* Hf₃Si₂(100) surface (P4/mbm), 3.5 Å thin film: DFT-r2SCAN density of states N(E) averaged over approximately EF ± 0.2 eV 1.078 states/eV per atom
* Ti2NbN3 (C2/m), (100) surface, 12.9 Å film: DFT-PBE density of states N(E) averaged over approximately EF ± 0.2 eV 0.455 states/eV per atom
* In₆Al (C2/m): DFT-PBE density of states N(E) averaged over approximately EF ± 0.2 eV 0.456 states/eV per atom
* SnGe₄C(112̄0) surface (P3m1), 3.9 Å thin film: DFT-PBE density of states N(E) averaged over approximately EF ± 0.2 eV 0.701 states/eV per atom
* IrPd(101̄1) surface (R3̄m), 9.5 Å thin film: DFT-PBE density of states N(E) averaged over approximately EF ± 0.2 eV 1.404 states/eV per atom
* molybdenum diarsenide(100) surface (I4/mmm), 5.0 Å thin film: RPBE density of states N(E) averaged over approximately EF ± 0.2 eV 0.579 states/eV per atom
* MnP-type nickel monosilicide(001) surface, 8.5 Å thin film: DFT-r2SCAN density of states N(E) averaged over approximately EF ± 0.2 eV 0.488 states/eV per atom
* NiSi2 (Fm-3m), (110) surface, 5.8 Å film: revPBE density of states N(E) averaged over approximately EF ± 0.2 eV 0.507 states/eV per atom